Computed values

Task: estimate the r2SCAN meta-GGA result for Bi1 Li1 Mg7 O16 Sn3 (P2).
Answer: volume per atom 11.6 Å3/atom

Task: estimate the r2SCAN meta-GGA result for Ca3 Mg5 S8 (R-3m).
Answer: volume per atom 19.6 Å3/atom

Q: What does HSE06 hybrid DFT give for Mg1 O8 Te1 Zn4 (P43212)?
A: The volume per atom is 11.2 Å3/atom.

Q: What does r2SCAN meta-GGA give for LaY2Pt9 (R-3m)?
A: The volume per atom is 18.6 Å3/atom.